Simulation summary

Task: estimate the ωB97X-D3(BJ) result for the gas-phase formation of Rh(HCOO)(PF3)2 and HCl from RhCl(PF3)2 and HCOOH by protonolysis.
Answer: r_Rh–O (new bond in product 1) 2.12 Å, first-product Mayer bond order for the newly created Rh–O bond 0.87, Hirshfeld atomic charge of rhodium in product 1 0.15 e, newly formed H–Cl bond distance in product 2 1.28 Å and Mayer bond order of the new H-Cl bond in the second product 0.99

Q: What does ωB97X-D3(BJ) give for the gas-phase protolysis Rh(cod)Cp + CH3OH → Rh(CH3O)(cod) + CpH (cod: 1,5-cyclooctadiene)?
A: The r_Rh–O (new bond in product 1) is 1.97 Å, the first-product Mayer bond order for the newly created Rh–O bond is 0.61, the Hirshfeld atomic charge of rhodium in product 1 is 0.34 e, the newly formed H–C bond distance in product 2 is 1.11 Å and the Mayer bond order of the new H-C bond in the second product is 0.92.

Task: estimate the ωB97X-D3(BJ) result for gaseous Rh(acac)(chd)⁺ (doublet, cation of: (acetylacetonato)(1,3-cyclohexadiene)rhodium).
Answer: center-to-ligand Rh-O separation 1.990 Å, min. Rh-C distance (centre to ligand) 2.161 Å, center-to-ligand d_max(Rh–C) 2.214 Å, O–Rh–O interatomic angle 92 degrees and O-Rh-chd angle 134 degrees

Task: estimate the ωB97X-D3(BJ) result for gaseous Rh(hfac) (name: (hexafluoroacetylacetonato)rhodium) (remark: a ground state's spin is unsure).
Answer: center-to-ligand Rh-O separation 2.112 Å and O–Rh–O interatomic angle 94 degrees

Q: What does ωB97X-D3(BJ) give for the reactant complex of the gas-phase protolysis Rh(acac)(cod) + HCl → Rh(cod)Cl + Hacac (singlet; Hacac: acetylacetone (enol), acac: acetylacetonate, cod: 1,5-cyclooctadiene)?
A: The Rh–O separation for the bond that undergoes scission in the reaction is 2.05 Å, the bond order (Mayer) of the Rh–O bond broken on going from reactants to products is 0.58, the H–Cl separation for the bond that undergoes scission in the reaction is 1.32 Å, the bond order (Mayer) of the H–Cl bond broken on going from reactants to products is 0.90, the r(Rh–Cl) for the bond made in the reaction is 4.41 Å and the Rh–Cl Mayer BO (bond made in the reaction) is 0.00.

Task: estimate the ωB97X-D3(BJ) result for an intermediate of the gas-phase silylation Rh(hfac)(CO)2 + Si2H6 → Rh(SiH3)(CO)2 + SiH3OC(CF3)(CHC(CF3)(O)) (singlet, whose only reacting bonds are the old Rh-O and the new Rh-Si; hfac: hexafluoroacetylacetonate).
Answer: Rh–O separation for the bond that undergoes scission in the reaction 2.08 Å, bond order (Mayer) of the Rh–O bond broken on going from reactants to products 0.70, Si···Si separation for the bond broken by the reaction 3.05 Å, Mayer bond order of the breaking Si–Si bond 0.10, r(Rh–Si) for the bond made in the reaction 2.33 Å and Rh–Si Mayer BO (bond made in the reaction) 0.90

Task: estimate the ωB97X-D3(BJ) result for gaseous Rh(acac)⁺ (doublet, cation of: (acetylacetonato)rhodium).
Answer: center-to-ligand Rh-O separation 1.907 Å and O–Rh–O interatomic angle 98 degrees

Q: What does ωB97X-D3(BJ) give for the reactant complex of the gas-phase ligand exchange Rh(acac)3 + BH3 → RhH(acac)2 + BH2OC(CH3)(CHC(CH3)(O)) (singlet; acac: acetylacetonate)?
A: The Rh–O separation for the bond that undergoes scission in the reaction is 2.01 Å, the bond order (Mayer) of the Rh–O bond broken on going from reactants to products is 0.81, the B–H separation for the bond that undergoes scission in the reaction is 1.20 Å, the bond order (Mayer) of the B–H bond broken on going from reactants to products is 0.95, the r(Rh–H) for the bond made in the reaction is 3.05 Å and the Rh–H Mayer BO (bond made in the reaction) is 0.00.